Crystal; Method; Remark; Static dielectric constant
amorphous Zn77Sn13Al10 oxide; r²SCAN; a learned potential made the glass; 13.184
non-crystalline Zn23.3Sn11.4In5.1Ga2.5O57.6; r²SCAN; a learned potential made the glass; 14.618
non-crystalline GeSbSeS (atomic ratio Ge:Sb:Se:S = 24:19:44:13); r²SCAN; a learned potential made the glass; 15.399
non-crystalline GeAsSeS (atomic ratio Ge:As:Se:S = 28:10:53:9); r²SCAN; a learned potential made the glass; 9.665
non-crystalline SbTe (atomic ratio Sb:Te = 47:53); r²SCAN; a learned potential made the glass; 39.695
non-crystalline Si28.8Ba6.8O64.4; r²SCAN; a learned potential made the glass; 5.797
amorphous Si69Ca31 oxynitride with 10% N; r²SCAN; a learned potential made the glass; 7.501
non-crystalline Hf21.4La7.9Sc6.4O64.3; r²SCAN; a learned potential made the glass; 20.678
amorphous Si71Zr20B9 oxide; r²SCAN; a learned potential made the glass; 5.325
non-crystalline B20.1Y11.7Mg4.8Ti3.6O59.8; r²SCAN; a learned potential made the glass; 10.565
non-crystalline GeAsTeSe (atomic ratio Ge:As:Te:Se = 42:7:29:22); r²SCAN; a learned potential made the glass; 21.744
non-crystalline Si27.9Al11.4O36.4N24.3; r²SCAN; a learned potential made the glass; 6.397
non-crystalline Al26.2Zr7.7Y4.6O61.5; r²SCAN; a learned potential made the glass; 12.173
non-crystalline GeSiSe (atomic ratio Ge:Si:Se = 8:36:56); r²SCAN; a learned potential made the glass; 7.675
non-crystalline Si22.3Al6.2Ti5.8O65.6; r²SCAN; a learned potential made the glass; 5.759
glassy Al0.75La0.18Hf0.07O1.54; r²SCAN; a learned potential made the glass; 12.508
amorphous Ge38B34Si28 oxide; r²SCAN; a learned potential made the glass; 4.191
non-crystalline Sn14.9Zn11.5In6.1Ge5.7O61.8; r²SCAN; a learned potential made the glass; 13.148
non-crystalline Ta16.8Zr9.5Ti4.3O69.5; r²SCAN; a learned potential made the glass; 19.724
non-crystalline Si30.3Zr6.1Al1.9O33.3N28.3; r²SCAN; a learned potential made the glass; 8.114
non-crystalline Al18.8Y11.1Hf8.4O61.7; r²SCAN; a learned potential made the glass; 13.179
non-crystalline GeAsSe (atomic ratio Ge:As:Se = 44:21:35); r²SCAN; a learned potential made the glass; 17.963
non-crystalline Si35.8Sr2.3O37.7N24.1; r²SCAN; a learned potential made the glass; 6.050
non-crystalline Zr15Ta9.6Mg5.1Y4.4O65.8; r²SCAN; a learned potential made the glass; 21.897
non-crystalline Ti28.7Bi2.7Si2.4O66.2; r²SCAN; a learned potential made the glass; 26.952
non-crystalline Sn14.4Hf7.8In7.4Mg7.4O63; r²SCAN; a learned potential made the glass; 15.850
non-crystalline SnGeSe (atomic ratio Sn:Ge:Se = 12:21:67); r²SCAN; a learned potential made the glass; 10.174
non-crystalline Ta26.6Ti2.3O71.1; r²SCAN; a learned potential made the glass; 18.714
amorphous Zn74Sn19Ge7 oxide; r²SCAN; a learned potential made the glass; 12.767
non-crystalline B22.9Al7.3Mg7.3Si3.3O59.2; r²SCAN; a learned potential made the glass; 5.844
amorphous Ge38As23Te39; r²SCAN; a learned potential made the glass; 24.747
non-crystalline Sn15.1Ga10.2In9Zn3.4O62.3; r²SCAN; a learned potential made the glass; 14.155